Relaxed structures from a DFT study of the aqueous cleavage of the Sc-O bond of ScCl2(H2O)-OSc(OH)2(H2O) (a cluster model of Sc2O3) by F⁻; 3 further explicit waters

They can include metastable forms and fragments. Learned potentials proposed many of the starting structures.

The reactants' complex (2 Cl, 1 F, 12 H, 8 O and 2 Sc atoms, charge -1, singlet), relaxed in B3LYP-D4 in a continuum of water:
25
pbc="F F F"
O -1.345 1.83 0.683
Sc -1.719 0.272 -0.511
O -3.445 -0.065 -1.353
O -0.882 1.505 -2.14
O -0.068 -0.935 -0.825
Sc 1.914 -0.317 -0.42
O 1.607 1.337 -1.515
Cl 2.785 -1.816 -2.203
Cl 4.179 0.282 0.447
F 0.008 -1.31 2.643
O -2.057 -1.019 1.227
O 1.024 0.755 1.356
O 1.849 -2.032 1.045
H -1.312 2.725 0.317
H -4.122 0.562 -1.64
H 0.13 1.518 -1.972
H -1.005 1.164 -3.039
H 2.053 2.177 -1.341
H -0.205 -1.892 -0.773
H -1.254 -1.159 1.836
H -2.822 -0.846 1.797
H 0.22 1.302 1.128
H 0.667 0.076 1.986
H 2.664 -2.24 1.526
H 1.137 -1.873 1.741

The products' complex (2 Cl, 1 F, 12 H, 8 O and 2 Sc atoms, charge -1, singlet), relaxed in B3LYP-D4 in a continuum of water:
25
pbc="F F F"
O 0.138 -1.521 -1.63
Sc 1.678 -0.481 -0.787
O 3.147 -1.134 -1.957
O 3.345 0.66 0.327
O 0.838 1.329 -1.183
Sc -2.709 0.267 0.831
O -1.643 1.402 -0.677
Cl -3.106 2.248 2.289
Cl -3.763 -1.418 2.337
F -4.263 0.529 -0.289
O 1.238 -1.204 1.059
O -0.777 0.158 1.856
O -1.998 -1.46 -0.278
H -0.047 -1.458 -2.577
H 4.074 -0.886 -1.841
H 3.939 1.216 -0.202
H 3.071 1.214 1.075
H -0.626 1.391 -0.877
H 1.293 2.141 -0.919
H 1.908 -1.264 1.753
H -2.099 1.564 -1.516
H -0.451 0.919 2.356
H 0.039 -0.394 1.565
H -2.097 -2.33 0.135
H -1.129 -1.485 -0.85

An intermediate (2 Cl, 1 F, 12 H, 8 O and 2 Sc atoms, charge -1, singlet), relaxed in B3LYP-D4 in a continuum of water:
25
pbc="F F F"
O -0.627 -2.061 -0.431
Sc -1.105 -0.313 -1.317
O -2.636 -0.309 -2.579
O 0.409 -0.328 -2.683
O -0.037 1.172 -0.296
Sc 1.833 1.01 0.637
O 1.4 -1.159 0.925
Cl 4.136 0.364 1.38
Cl 2.352 3.41 0.301
F 1.037 1.276 2.418
O -2.594 0.151 0.317
O -1.429 0.293 2.723
O 2.469 0.444 -1.399
H -1.271 -2.494 0.147
H -3.557 -0.209 -2.305
H 2.158 -1.753 0.815
H 0.519 -1.036 -3.332
H 0.621 -1.582 0.425
H -0.579 1.868 0.106
H -2.202 0.207 1.234
H -3.387 -0.402 0.387
H -0.522 0.677 2.637
H -1.89 0.866 3.353
H 1.698 0.087 -1.984
H 3.206 -0.179 -1.481

An intermediate (2 Cl, 1 F, 12 H, 8 O and 2 Sc atoms, charge -1, singlet), relaxed in B3LYP-D4 in a continuum of water:
25
pbc="F F F"
O -0.674 -2.019 0.584
Sc -1.078 -0.48 -0.705
O -2.546 -1.257 -1.822
O 0.55 -0.94 -1.852
O -0.006 0.939 0.495
Sc 1.877 0.899 1.373
O 1.343 -1.184 1.899
Cl 4.211 0.255 2.103
Cl 2.42 3.218 0.609
F 1.277 1.475 3.127
O -2.79 0.278 0.641
O -1.465 1.455 -1.904
O 2.525 0.065 -0.589
H -1.368 -2.332 1.181
H -3.383 -0.823 -2.032
H 2.055 -1.839 1.846
H 0.561 -0.703 -2.789
H 0.532 -1.576 1.394
H -0.457 1.785 0.629
H -2.562 0.519 1.552
H -3.581 -0.281 0.706
H -1.726 1.354 -2.833
H -0.754 2.116 -1.901
H 1.774 -0.365 -1.145
H 3.264 -0.56 -0.569

An intermediate (2 Cl, 1 F, 12 H, 8 O and 2 Sc atoms, charge -1, singlet), relaxed in B3LYP-D4 in a continuum of water:
25
pbc="F F F"
O 1.83 0.71 0.143
Sc 0.261 1.535 -0.842
O -1.344 1.944 0.351
O 0.07 0.905 -2.756
O -0.667 -0.697 -0.416
Sc -0.788 -1.686 1.678
O 1.318 -1.176 1.719
Cl -3.211 -1.746 1.16
Cl -0.198 -3.844 0.636
F -0.856 -2.3 3.49
O 0.917 3.364 -1.188
O 0.551 -1.674 -2.534
O -1.031 0.379 2.327
H 2.631 1.217 0.333
H -1.546 2.864 0.573
H 1.591 -0.395 1.08
H 0.378 1.461 -3.485
H 1.947 -1.897 1.568
H -0.217 -1.247 -1.13
H -1.594 -0.632 -0.707
H 1.062 4.045 -0.517
H 0.416 -0.722 -2.826
H -0.021 -2.21 -3.104
H -0.312 0.73 2.875
H -1.186 1.07 1.571

An intermediate (2 Cl, 1 F, 12 H, 8 O and 2 Sc atoms, charge -1, singlet), relaxed in B3LYP-D4 in a continuum of water:
25
pbc="F F F"
O 2.085 0.226 -0.008
Sc 0.604 1.096 -1.103
O -0.522 1.782 0.696
O 0.947 0.26 -2.887
O -0.613 -0.908 -0.484
Sc -0.742 -1.952 1.666
O 1.395 -1.485 1.708
Cl -3.166 -2.211 1.128
Cl -0.012 -3.921 0.193
F -0.723 -2.926 3.322
O 1.3 2.938 -1.32
O -1.477 1.484 -1.986
O -0.994 -0.073 2.379
H 2.844 0.753 0.275
H -0.133 2.535 1.164
H 1.711 -0.77 1.016
H 1.687 -0.351 -3.008
H 1.953 -2.262 1.554
H -0.278 -1.631 -1.046
H -1.524 -0.754 -0.797
H 1.752 3.216 -2.128
H -1.552 1.56 -2.951
H -1.996 2.217 -1.619
H -1.828 0.113 2.833
H -0.719 1.063 1.405

A reactant or product on its own (2 Cl, 6 H, 5 O and 2 Sc atoms, singlet), relaxed in B3LYP-D4 in a continuum of water:
15
pbc="F F F"
O -2.314 0.552 -1.562
Sc -1.443 -0.101 0.03
O -0.44 1.505 1.011
O -2.602 -1.043 1.239
O 0.221 -1.228 -0.477
Sc 2.144 -0.609 -0.476
O 2.006 1.182 0.26
Cl 3.075 -0.591 -2.668
Cl 3.469 -2.011 0.927
H -3.258 0.602 -1.764
H 0.554 1.505 0.791
H 0.056 -2.152 -0.73
H -3.563 -1.149 1.247
H -0.527 1.613 1.972
H 2.623 1.925 0.199

A reactant or product on its own (2 Cl, 6 H, 5 O and 2 Sc atoms, singlet), relaxed in B3LYP-D4 in a continuum of water:
15
pbc="F F F"
O 0.974 2.729 -0.665
Sc 1.082 0.629 -0.21
O 2.878 -0.026 -0.472
O 0.375 0.215 1.748
O -0.228 -0.311 -1.192
Sc -1.716 -1.393 -0.689
O -1.611 -1.302 1.288
Cl -1.452 -3.655 -1.499
Cl -3.774 -0.439 -1.52
H 0.222 3.147 -1.118
H 3.199 -0.759 -1.015
H 0.96 -0.056 2.472
H -0.436 -0.421 1.725
H -2.219 -1.663 1.949
H 1.745 3.305 -0.802
